- fluorine-terminated bixbyite-type In2O3(111) with a F surface density of 3.4 nm⁻², reaction In* + 3 F* + iPrOH(g) → In vacancy + InF2(OiPr)(g) + HF(g) at a top In atom (originally bonded to 3 O and 3 F), periodic surface cell, 1.78 nm² in area: ωB97M-V//r2SCAN+rVV10 (remark: r2SCAN+rVV10 missed its lab check on which materials etch) energy of the overall reaction per atom removed 6.86 eV